Simulation summary

Compound, System, Functional, Remark, Shortest Ni–Al bond [Å], max. Ni-Al bond distance [Å], Lower end of the Ni–Ni bond-length range [Å], Maximum Ni–Ni bond length [Å], Interatomic distance of the Ni-Cl bond (substrate to adsorbate) [Å]
clean NiAl(110), "surface Ni atom (bonded to 6 Al and 4 Ni, and to Cl of the adsorbate; 0.2 Å below the adsorbate-free surface's top heavy atom; one of 2 alike) beside reacted GeCl4 (split into Cl3Ge (on Al and Ni) and Cl (on Al and Ni)), coverage 1.08 per nm²", r2SCAN+rVV10, other products may be lower, 2.38, 2.60, 2.75, 2.88, 2.49